| Formula | Symmetry | Functional | Remark | Result |
|---|---|---|---|---|
| 3R-molybdenum diselenide | - | GFN1-xTB (tight binding) | doubtful: it relaxed to a cell whose proportions differ from the given one's by over 8% | elastic constant C44 5.18 GPa |
| VTaC2 | P4/mmm | PET-OMAD-S (machine-learned potential) | - | elastic constant C44 123.4 GPa |
| rhombohedral Ge1 Mg1 O6 Sn1 Ti1 | No. 146 | MACE-MPA-0 (machine-learned potential) | - | elastic constant C44 38.30 GPa; highest zone-centre vibration of the computed cell 711.0 cm⁻¹; Poisson's ratio (Hill average) 0.306; longitudinal speed of sound in a polycrystal 6.052 km/s; transverse speed of sound in a polycrystal 3.201 km/s; elastic Debye temperature 463.9 K |
| tetragonal I6 Li1 Na1 O16 | No. 81 | SevenNet-0 (machine-learned potential) | - | elastic constant C44 5.35 GPa; highest zone-centre vibration of the computed cell 776.4 cm⁻¹; Poisson's ratio (Hill average) 0.351 |
| rosiaite (lead metaantimonate) | - | SevenNet-0 (machine-learned potential) | - | elastic constant C44 34.08 GPa; Poisson's ratio (Hill average) 0.300; longitudinal speed of sound in a polycrystal 4.622 km/s; transverse speed of sound in a polycrystal 2.472 km/s; elastic Debye temperature 331.4 K |
| tetragonal Al2 As1 O8 P1 | No. 82 | MACE-MPA-0+D3(BJ) (machine-learned potential) | - | elastic constant C44 17.21 GPa; highest zone-centre vibration of the computed cell 1127 cm⁻¹; energy of mixing from AlAsO4 and AlPO4 in the I-4 structure -0.460 meV/atom; Poisson's ratio (Hill average) 0.121; longitudinal speed of sound in a polycrystal 4.266 km/s; transverse speed of sound in a polycrystal 2.801 km/s |
| ilmenite-type LiNbO3 | R-3 | DFT-PBEsol | - | elastic constant C44 26.30 GPa |
| CoCuAl | I4mm | PET-OMat-S (machine-learned potential) | - | elastic constant C44 114.0 GPa; Poisson's ratio (Hill average) 0.305; longitudinal speed of sound in a polycrystal 5.921 km/s; transverse speed of sound in a polycrystal 3.133 km/s; elastic Debye temperature 456.2 K |